First-principles data

crystal  space group  system  theory  remark  substitutional energy [eV]
BeCdSe$_{2}$  Pmn2$_{1}$  Mg$_{Be}$, 1 out of 8  DFT (r2SCAN)  -  -1.09
c-BN  -  P$_{N}$, 1 out of 27  DFT-PBEsol  -  6.98
Rb2ZnTe2  Ibam  P substituting for Te, 1 in 12  hybrid DFT (HSE06)  -  2.26
CN$_{4}$Ti$_{8}$  P$\bar{4}$m2  Mn$_{Ti}$ (site 1 of 4), 1 out of 16  r2SCAN+rVV10  -  2.12
CaNi$_{4}$O$_{8}$  R$\bar{3}$m  Sb$_{Ni}$ (site 2 of 2), 1 out of 8  DFT-PBEsol  doubtful  -1.34
Co$_{2}$GeMn  Fm$\bar{3}$m  Ni$_{Mn}$, 1 out of 8  DFT (LDA)  -  0.33
Al$_{2}$Au$_{5}$  P$\bar{1}$  Sn$_{Al}$, 1 out of 8  vdW-DF  doubtful: it includes the strain energy of another functional's geometry  1.14
ordered HgS$_{0.25}$Se$_{0.5}$Te$_{0.25}$  Pmm2  I$_{Se}$, 1 out of 8  PET-OMat-S (machine-learned potential)  -  -0.30
Cu$_{8}$HfIn$_{3}$  Cm  Zn$_{In}$ (next to 12 Cu, 3 Hf and 1 In), 1 out of 9  hybrid DFT (HSE06)  -  0.02
pyrite-type MgSe$_{2}$  -  Br$_{Se}$, 1 out of 16  DFT (LDA)  doubtful: it includes the strain energy of another functional's geometry  -0.37
ordered InP$_{0.4}$Sb$_{0.6}$  Cm  Pb$_{In}$ (site 3 of 5), 1 out of 15  hybrid DFT (HSE06)  doubtful: it includes the strain energy of another functional's geometry  1.18
AuAgF6  P312  Pd substituting for Ag, 1 in 6  hybrid DFT (HSE06)  doubtful: the cell isn't fully relaxed  -0.25
Ag$_{2}$Au  Immm  Cu$_{Au}$, 1 out of 9  DFT-PBEsol  -  0.45
Bi$_{2}$InSb$_{3}$Te$_{9}$  P3m1  Cd$_{Bi}$ (site 1 of 2), 1 out of 6  HSE06+D3(BJ)  doubtful: it includes the strain energy of another functional's geometry  0.16
Ge$_{5}$SeSnTe$_{5}$  P1  Bi$_{Ge}$ (site 4 of 5), 1 out of 10  TM  doubtful: it includes the strain energy of another functional's geometry  0.37
NiSb$_{3}$Zr$_{5}$  P6$_{3}$/mcm  Zn$_{Ni}$, 1 out of 4  hybrid DFT (HSE06)  -  -0.07
ordered Cs$_{0.5}$Rb$_{1.5}$KAs  P3m1  Ba$_{Cs}$, 1 out of 4  DFT-PBEsol  -  -0.51
In6GaN7  R-3  Ti substituting for In, 1 in 12  DFT (r2SCAN)  -  -2.55
GaPd$_{5}$Y  P4/mmm  Sn$_{Ga}$, 1 out of 4  r2SCAN+SOC  -  0.17
CaLa2Cu3  P4/mmm  Sr substituting for La, 1 in 8  DFT-PBEsol  -  0.31
MnCo2Al  P4/mmm  Cd substituting for Al, 1 in 8  hybrid DFT (HSE06)  doubtful: it includes the strain energy of another functional's geometry  0.85
Br$_{6}$K$_{2}$Te  P2$_{1}$/c  I$_{Br}$ (site 2 of 3), 1 out of 24  r2SCAN+D4  doubtful: it includes the strain energy of another functional's geometry  0.41
ScOBr  -  Lu substituting for Sc in a sheet, 1 in 8  hybrid DFT (HSE06)  -  -0.03
CdMg$_{2}$S$_{6}$Zn$_{3}$  Cm  Cl$_{S}$ (next to 2 Cd and 2 Zn), 1 out of 12  r2SCAN+D3(BJ)  -  1.61